alpha-cristobalite SiO2 (101) surface carrying 4.9 × 10¹⁴ single silanols/cm², band of the rock of CH3 bonded to N (mixed with the symmetric N-C stretch of CH3 bonded to N; the 5th highest in wavenumber of 5 such; one mode per cell) at the reacting site after the step O-H* + SiMe2(NMe2)2 → O-SiMe(NMe2)2* + CH4, cell covering 1.6 square nanometres / PBEsol (remark: such values missed their lab check in r2SCAN+rVV10; the product may have lower forms) / harmonic frequency 997 cm^-1